| Crystal | Symmetry | Case | Functional | Remark | Result |
|---|---|---|---|---|---|
| monoclinic HfO2 | P21/c | Lu on Hf's site next to Ti on Hf's site, charge 0, spin 1/2, about C1 symmetry, nucleus: O with 1 Ti at 2.08 Å and 2 Hf at 2.23 to 2.27 Å, with the most spin | DD-PBE0 on HSE06 geometries | - | isotropic ¹⁷O hyperfine coupling a -45.8 MHz; axial ¹⁷O hyperfine coupling b (A∥ = a + 2b) -120 MHz; quadrupole coupling eQVzz/h of ¹⁷O -13.5 MHz; net spin on the atom (in its Voronoi cell) 0.808 electrons |
| alpha-Al₂O₃ | No. 167 | complex formed by a Ga substitutional on Al and a missing O atom, charge -1, spin 1/2, about C1 symmetry, nucleus: O with 4 Al at 1.83 to 2.00 Å, 2.9 Å from the atom with the most spin | PBEsol on HSE06 geometries | - | isotropic ¹⁷O hyperfine coupling a -37.3 MHz; axial ¹⁷O hyperfine coupling b (A∥ = a + 2b) -3.77 MHz; quadrupole coupling eQVzz/h of ¹⁷O 2.08 MHz; net spin on the atom (in its Voronoi cell) 0.031 electrons |
| monoclinic ZrO₂ | - | Rh substitutional on Zr, charge +1, spin 1, about C1 symmetry, nucleus: O with 1 Rh at 1.91 Å and 2 Zr at 2.13 to 2.14 Å, 1.91 Å from the atom with the most spin, mean of 2 alike | DD-PBE0 on HSE06 geometries | - | isotropic ¹⁷O hyperfine coupling a -5.32 MHz; axial ¹⁷O hyperfine coupling b (A∥ = a + 2b) -8.98 MHz; quadrupole coupling eQVzz/h of ¹⁷O -6.50 MHz; net spin on the atom (in its Voronoi cell) 0.090 electrons |
| β-Ga₂O₃ | No. 12 | complex formed by a Li substitutional on Ga and a Zr substitutional on Ga, charge +1, spin 1, on the Ga site with 4 O at a mean 1.84 Å and the Ga site with 6 O at a mean 2.00 Å, about C1 symmetry, nucleus: O with 2 Ga at 1.89 to 2.01 Å and 1 Li at 1.92 Å, 2.99 Å from the atom with the most spin | HSE06 | - | isotropic ¹⁷O hyperfine coupling a -29.4 MHz; axial ¹⁷O hyperfine coupling b (A∥ = a + 2b) -63.7 MHz; quadrupole coupling eQVzz/h of ¹⁷O -12.7 MHz; field-gradient asymmetry η 0.52; net spin on the atom (in its Voronoi cell) 0.838 electrons; net s spin on the atom (in its PAW sphere) 0.013 electrons |
| HfZrO4 | Pc | La on Hf's site next to Ta on Hf's site, polar orthorhombic phase, Hf and Zr in alternate (001) planes, charge +1, spin 1/2, about C1 symmetry, nucleus: O with 1 O at 2.08 Å, 1 Hf at 2.10 Å, 1 Zr at 2.10 Å and 1 La at 2.32 Å, with the most spin | HSE06 | a lower, rearranged state exists | isotropic ¹⁷O hyperfine coupling a -59.4 MHz; axial ¹⁷O hyperfine coupling b (A∥ = a + 2b) -86.1 MHz; quadrupole coupling eQVzz/h of ¹⁷O -8.94 MHz; field-gradient asymmetry η 0.38; net spin on the atom (in its Voronoi cell) 0.523 electrons; net s spin on the atom (in its PAW sphere) 0.011 electrons |
| hafnon (HfSiO₄) | - | complex formed by an Al substitutional on Si and a La substitutional on Hf, charge -1, spin 1/2, about C1 symmetry, nucleus: O with 1 Si at 1.64 Å and 2 Hf at 2.13 to 2.27 Å, 2.59 Å from the atom with the most spin | HSE06 | - | isotropic ¹⁷O hyperfine coupling a -12.6 MHz; axial ¹⁷O hyperfine coupling b (A∥ = a + 2b) -3.90 MHz; quadrupole coupling eQVzz/h of ¹⁷O 3.30 MHz; field-gradient asymmetry η 0.84; net spin on the atom (in its Voronoi cell) 0.021 electrons; net s spin on the atom (in its PAW sphere) 0.002 electrons |
| α-quartz SiO2 | P3221 | Ge on Si's site next to Mg on Si's site, charge -1, spin 1/2, about C1 symmetry, nucleus: O with 1 Si at 1.61 Å and 1 Mg at 1.92 Å, 2.57 Å from the atom with the most spin | PBEsol on HSE06 geometries | HSE06, which gave the structure, may spread the hole too far | isotropic ¹⁷O hyperfine coupling a -22.4 MHz; axial ¹⁷O hyperfine coupling b (A∥ = a + 2b) -53.6 MHz; quadrupole coupling eQVzz/h of ¹⁷O -4.93 MHz; net spin on the atom (in its Voronoi cell) 0.358 electrons |
| cubic Y₂O₃ | No. 206 | complex formed by a Ge substitutional on Y and a missing Y atom, charge -1, spin 1/2, on the Y site with 6 O at a mean 2.28 Å and the Y site with 6 O at a mean 2.28 Å, about C1 symmetry, nucleus: O with 4 Y at 2.20 to 2.33 Å, 2.89 Å from the atom with the most spin | PBEsol on HSE06 geometries | this charge is never the stable one | isotropic ¹⁷O hyperfine coupling a -6.15 MHz; axial ¹⁷O hyperfine coupling b (A∥ = a + 2b) -8.29 MHz; quadrupole coupling eQVzz/h of ¹⁷O 0.89 MHz; net spin on the atom (in its Voronoi cell) 0.051 electrons |